Computed values

r2SCAN+rVV10 with HSE06's edges gives HfGeO4 (space group I41/a) an electron SBH on Al(111) (r2SCAN+rVV10, HSE06 edges) of 1.79 eV and a p-type Schottky barrier height with Al(111) (r2SCAN+rVV10, HSE06 band edges) of 4.46 eV.